Calculations on CdCu in P4/mmm with PET-OMAD-S (machine-learned potential) (remark: without LO-TO splitting) yield a highest Γ-point phonon frequency of 168 cm^-1. Calculations on Ti4RhPd in P4/mmm (-3% equibiaxial strain in (001)) with PET-OMat-S (machine-learned potential) yield an elastic strain energy of 12.45 meV/atom and an average in-plane stress (tensile positive) of -3.315 GPa. With PET-OMat-S (machine-learned potential), we obtain for Ti2WC2 in R3m (remark: without LO-TO splitting) a highest Γ-point phonon frequency of 668 cm^-1. Calculations on V2Pt3Ir3 in P-6m2 with GGA-PBEsol yield an electrical resistivity at 300 K of 32.5 μΩ·cm. With GGA-PBEsol, we obtain for Zr8Co2FeNi in P422 a lowest Γ-point phonon frequency excluding acoustic modes (imaginary reported as negative) of 69.28 cm^-1. Calculations on chalcopyrite AgAlSe2 in I-42d with HSE06 hybrid DFT yield a formation energy from the elements of -0.77 eV per atom. With r2SCAN meta-GGA, we obtain for TiNbMo6 in P4/mmm an electrical resistivity at 300 K of 6.3 μΩ·cm. Calculations on ZrSi2N4 in R3m (keeping the ZrGe2N4 lattice) with GGA-PBEsol yield a theoretical bandgap of 1.69 eV. With HSE06 hybrid DFT, we obtain for In3GaAl2N6 in P3m1 a lowest Γ-point phonon frequency excluding acoustic modes (imaginary reported as negative) of 57.24 cm^-1. Calculations on MoCu2 in Fd-3m with r2SCAN-L yield a near-Fermi-level density of states (DOS, window half-width ≈ 0.2 eV) of 0.876 states/eV per atom. With HSE12+SOC, we obtain for Sr2Au2ZnSi5 in Amm2 a theoretical bandgap of 0.00 eV. Calculations on Sn4Ge2SeTe5 in P3m1 with r2SCAN meta-GGA (remark: doubtful) yield an ε_∞ (isotropic average) of 31.43 and an orientationally averaged refractive index in the long-wavelength limit of 5.606. Calculations on Ba3Sr4O7 in Immm (ε_[001] = -2.4%, uniaxial) with SevenNet-0 (machine-learned potential) yield an elastic strain energy of 3.421 meV/atom and a uniaxial tensile stress (negative in compression) of -2.346 GPa. With GGA-PBEsol, we obtain for LaCaNiCu in Amm2 an electrical resistivity at 300 K of 39.0 μΩ·cm. Calculations on Al2CTe in I-42d with HSE06 hybrid DFT yield a theoretical smallest direct gap of 1.397 eV. With GGA-PBEsol, we obtain for W2Mo3N5 in P-6m2 (remark: doubtful) a phonon contribution to the basal-plane electrical resistivity at 300 K of 26.56 μΩ·cm, an e-ph resistivity at 300 K (I ∥ c) of 24.14 μΩ·cm, a λ_ep of 1.360 and an electron mean free path λ (300 K) of 2.410 nm.